First-principles data

With PBEsol+DMFT at 600 K with a fixed double counting, we obtain for RhSm2Ge2 (C2/m) (remark: 4f levels left out) a magnetic-ion PDOS normalized to the total DOS at the poorer DMFT gap edge (0 when the gap is absent or determined by a wide band) of 0.00 %.
Calculations on AsS2 (P21) with diffusion Monte Carlo on cohesion (with LDA's fixed nodes) yield an E_coh (DMC) of 2.97 eV/atom.
With r2SCAN meta-GGA, we obtain for Pd4Fe (I4/m) a magnetic moment per atom of 0.92 Bohr magnetons per atom.
Calculations on Cu11Mn13O32 (C2/m) with r2SCAN+U yield a mass density of 5.54 g cm⁻³, an energy above the lowest-energy combination of other phases of 20 meV atom⁻¹ and a DOS at EF of 0.02 per eV per atom.
Calculations on PdCa2Si (P2_1/m) with revTPSS yield an average volume per atom of 24.2 Å³ per atom.
Calculations on MoBrCl3 (C2/m) with r2SCAN+D4 yield an inter-chain binding energy per unit length of 139 meV/Å and an energy of the isolated chain relative to the most stable bulk phase of 165 meV/Å.
With GW (G₀W₀@HSE06), we obtain for chalcopyrite magnesium germanium diarsenide a calculated energy band gap of 1.85 eV.
With r2SCAN meta-GGA, we obtain for LiBSe2 (I-42d) a bulk elastic modulus of 59 GPa.
Calculations on GaCa3As3 (Pnma) with AMSET (on r2SCAN's bands) yield an electron mobility in the cell of 84.1 cm²/Vs and a hole mobility μp in the solar cell of 71.0 cm²/Vs.
Calculations on PdMg2Sr (Cmcm) with r2SCAN meta-GGA yield a bulk elastic modulus of 38 GPa.
With r2SCAN meta-GGA, we obtain for GaCa (Cmcm) a mass density of 3.55 g cm⁻³, an energy above the lowest-energy combination of other phases of -3 meV atom⁻¹, a cohesive energy of 3.01 eV/atom and a DOS at EF of 0.45 per eV per atom.
Calculations on P4Se5 (Pna2_1) with DD-RSH-CAM with spin-orbit coupling yield a calculated minimum direct energy gap less the fundamental gap with the dielectric-dependent range-separated hybrid DD-RSH-CAM of 0.02 eV.
Calculations on GaCu2Ni3 (P4/mmm) with r2SCAN meta-GGA yield a ΔEf of -0.14 eV/atom.
Calculations on the (100) surface of EuSnI4 (P2/m) with r2SCAN meta-GGA yield a surface energy per unit area of 0.02 J/m2.
Calculations on Ca4Ge3O10 (Cmce) with r2SCANh yield an average volume per atom of 11.7 Å³ per atom.
Calculations on SiPN3 (Cc) with HSE06 hybrid DFT yield a calculated energy band gap of 5.82 eV.